We ran revTPSS on TiRuO3 [Cc] (remark: doubtful: it includes the strain energy of another functional's geometry) and found that its E − E(R3c) is -2.02 meV per atom.